Formula; Space group; System; Functional; Remark; Result
Yb3Si5 on GaAs(110); -; -; r²SCAN with HSE06 band edges; "this method failed a lab check: a barrier's change between two contacts on one III–V crystal; this method failed a lab check: a barrier's change between two nitrides or other such compounds on Si or Ge"; "electron barrier 0.492 eV; hole barrier 0.734 eV"
InSe on MoO3; -; -; r²SCAN+rVV10; unreliable, as it has next to no gap; "binding energy 8.96 meV/Å²; spacing 2.99 Å; interface dipole -0.769 eV"
cubic BP(100) on a rock-salt LiF(100) substrate; -; -; r²SCAN+rVV10 with HSE06 band edges; -; "valence offset (film less substrate) 3.83 eV; conduction offset (film less substrate) -6.06 eV"
cubic CdS(110) on orthorhombic antiperovskite Sr3SiO(100); -; -; r²SCAN+rVV10; -; "work of separation 1.49 J/m²; shortest distance across 2.49 Å; interface dipole 2.91 eV"
orthorhombic La2AlGe6; Amm2; no spin; r²SCAN; -; "density 6.02 g/cm³; cohesive energy 4.25 eV/atom; states at Fermi level 0.375 per eV per atom"
pyrochlore Ca2Nb2O7(110) on rhombohedral LaAlO3(11-20); -; -; r²SCAN+rVV10; -; "work of separation 0.846 J/m²; shortest distance across 1.89 Å; interface dipole -0.598 eV"
rock-salt KH(110) on a cubic GaAs(110) substrate, fit 2; -; -; r²SCAN+rVV10 with HSE06 band edges; -; "valence offset (film less substrate) -2.67 eV; conduction offset (film less substrate) 0.527 eV"
orthorhombic Mg2ZnO3; Immm; -; HSE06; -; calculated least direct gap 5.40 eV
cubic TiRu(110)/rhombohedral BiAlO3(11-20) stack; -; -; r²SCAN+rVV10 with HSE06 band edges; this method failed a lab check: a barrier's change between two metals on one substrate; "electron barrier 0.957 eV; hole barrier 2.72 eV"
orthorhombic Zr3AlN(001) on bcc W(110); -; -; r²SCAN+rVV10; -; "work of separation 4.27 J/m²; shortest distance across 2.58 Å; contact potential -1.01 eV"
tetragonal Bi2O2Se(112) on cubic BP(111)A, fit 2; -; -; r²SCAN+rVV10; -; "work of separation 1.42 J/m²; shortest distance across 1.53 Å; interface dipole -1.72 eV"
orthorhombic LaY2Au3; Cmmm; -; r²SCAN; -; "shear modulus 26 GPa; Young's modulus 71 GPa"
fcc Al(111) on trigonal GaPO4(0001); -; -; r²SCAN+rVV10; -; "shortest distance across 1.85 Å; interface dipole -1.45 eV"
hexagonal WSe2(0001) on a rhombohedral Ba2BiSbO6(11-20) substrate; -; -; r²SCAN+rVV10 with HSE06 band edges; -; "valence offset (film less substrate) 0.634 eV; conduction offset (film less substrate) -0.652 eV"
rutile RuO2(100) on cubic TiN(100); -; -; r²SCAN+rVV10; -; "work of separation 2.51 J/m²; shortest distance across 1.80 Å; contact potential 3.06 eV"
hexagonal Ti2InN(0001)/fluorite ThO2(111) stack, fit 2; -; -; r²SCAN+rVV10 with HSE06 band edges; this method failed a lab check: a barrier's change between two metals on one substrate; "electron barrier 1.36 eV; hole barrier 4.68 eV"